DFT results

Calculations on Cd on Mg's site in MgO in Fm-3m (charge +1, spin 1/2, about D2h symmetry, nucleus: Mg with 6 O at 2.06 to 2.15 Å, 2.15 Å from the atom with the most spin, mean of 4 alike) with PBEsol on HSE06 geometries yield a ²⁵Mg NQCC of 1.31 MHz and a net spin within the atom's Voronoi cell of -0.002 electrons.